Computed values

* wurtzite GaAs (space group P63mc): GW (G₀W₀@PBE) theoretical band gap Eg 1.3 eV [experiment: GaAs (phase not stated): band gap = 1.43 eV (E0 gap)]